DFT-r2SCAN predicts that La<sub>2</sub>NNiSn (P2<sub>1</sub>/m) has a mean atomic volume of 22.9 A^3/atom.
DFT-r2SCAN predicts that NaAgF6 (R-3) has a density-of-states mass of conduction electrons of 37 m₀, an effective conduction band density of states (300 K) of 5.6e+21 cm⁻³, a ΔE to next CB of 0.01 eV, a hole effective mass of 4.6 m₀, a m<sub>dh</sub>* of 16 m₀ and a VB effective density of states at 300 K of 1.6e+21 cm⁻³.
r2SCAN+U+rVV10 predicts that Br5CuFeTl (C2/c) has a computed lowest direct bandgap of 0.45 eV and a computed band-gap energy (incl. SOC) of 0.36 eV.
DFT-r2SCAN predicts that Ruddlesden–Popper La<sub>2</sub>Li<sub>2</sub>O<sub>10</sub>Ti<sub>3</sub> has a density-of-states mass of conduction electrons of 1.3 m₀, an effective conduction band density of states (300 K) of 3.6e+19 cm⁻³, a ΔE to next CB of 0.26 eV, a hole effective mass of 2.8 m₀, a m<sub>dh</sub>* of 6.2 m₀ and a VB effective density of states at 300 K of 3.9e+20 cm⁻³.
DFT-r2SCAN gives NiPt<sub>3</sub> (Cmmm) a number of electrons in occupied 3d states per Ni atom of 8.7, an occupied Ni 3d band center relative to the Fermi level of -2.28 eV, a number of electrons in occupied 5d states per Pt atom of 9.0 and an occupied Pt 5d band center relative to the Fermi level of -3.62 eV.
r2SCAN+rVV10 predicts that C<sub>22</sub>H<sub>17</sub>N (C2) has a m<sub>e</sub>* of 2.00 m₀.
DFT-r2SCAN gives Cu<sub>4</sub>Ge<sub>4</sub>Zr<sub>3</sub> (Immm) an electric field gradient V<sub>zz</sub> at Cu of -1.56 ×10²¹ V/m², an EFG asymmetry parameter η at the Cu site of 0.52, a magnitude of the Cu quadrupole coupling constant of 8.29 MHz and a highest Cu NQR frequency of 4.33 MHz.
DFT-r2SCAN gives Cu<sub>2</sub>Ge<sub>2</sub>HfSc (P3m1) a L* of 78, an a* coordinate in CIELAB color space of 0.00, a b* coordinate in CIELAB colour space of 6 and a C* value in CIELAB color space of 6.
DFT-r2SCAN predicts that Ca2Ir2Cu (Immm) has a reflectivity (450 nm) of 45 %, a reflectivity (550 nm) of 43 %, a reflectivity (633 nm) of 46 % and a reflectivity (650 nm) of 48 %.
DFT-r2SCAN gives scheelite-type LaMo<sub>2</sub>NaO<sub>8</sub> (I-4) a band gap E<sub>g</sub> neglecting spin-orbit coupling (r2SCAN) of 3.94 eV.
DFT-r2SCAN predicts that Pt<sub>2</sub>ScY (P2<sub>1</sub>/m) (remark: metallic, and in good metals electrons carry most of the heat) has a ratio of bulk to shear moduli (K/G) of 3.01, a P-wave velocity V<sub>P</sub> of 3.85 km s⁻¹, a transverse speed of sound of 1.85 km s⁻¹, a mean sound velocity v<sub>m</sub> of 2.08 km s⁻¹, a T<sub>D</sub> of 228 K and a minimum lattice thermal conductivity of 0.57 W/m-K.
DFT-r2SCAN gives La2MnO2Se2 (P-4m2) a computed energy gap of 2.46 eV.